tetragonal AgHf2Nb in P4/mmm, neutral point defect V_Hf, 32-atom supercell by r²SCAN → mean outward shift of the defect site's first shell of neighbours -0.037 Å, largest shift of a host atom 0.231 Å
orthorhombic ordered MnGa0.25Al0.75 in Pmmm, neutral point defect V_Mn (next to 8 Al and 4 Mn), 32-atom supercell by r²SCAN → mean outward shift of the defect site's first shell of neighbours 0.006 Å, largest shift of a host atom 0.042 Å